Computed values

Formula & System & Method & Remark & (E_F − E_CBM)_SOC − (E_F − E_CBM)_noSOC for the rigid-band pristine host with the same number of electrons [eV] \\
\hline
F-43m BAs with [Ge_B] = 1.1×10²¹ cm⁻³ (3.12% of B sites) & periodically repeated neutral dopants, lattice constants fixed at the undoped r2SCAN values & DFT (r2SCAN) & not checked against measurements & 0.000 \\